Calculated properties

Calculations on tetragonal Ti2Ni2In [#127] with OFR2 yield a reflectance at 589 nm of 56.96 %, a refractive index at 589 nm of 3.424, an extinction coefficient at 589 nm of 3.500, a refractive index at 193 nm of 1.351 and an extinction coefficient at 193 nm of 2.232.

Calculations on hexagonal hafnium nitride (HfN) [#194] (relaxed from the NiAs structure type) with r2SCAN yield an elastic constant C13 of 156.4 GPa, an elastic constant C33 of 569.2 GPa, an elastic constant C44 of 98.07 GPa, an energy relative to the P63/mmc structure of 337.3 meV/atom, a Poisson's ratio (Hill average) of 0.271 and a longitudinal speed of sound in a polycrystal of 5.779 km/s. Experimentally, HfN (cubic, Fm-3m) has a Poisson's ratio of 0.25.